Calculated properties

Q: What does DD-PBE0 on HSE06 geometries give for the complex formed by In substituting for Sn and N substituting for O in rutile SnO2 (charge +3, spin 1/2, about C1 symmetry, nucleus: Sn with 6 O at 2.01 to 2.16 Å, 3.18 Å from the atom with the most spin) (remark: the isotropic part lacks core polarization)?
A: The isotropic ¹¹⁹Sn hyperfine coupling a is 22.1 MHz and the axial ¹¹⁹Sn hyperfine coupling b (A∥ = a + 2b) is -1.31 MHz.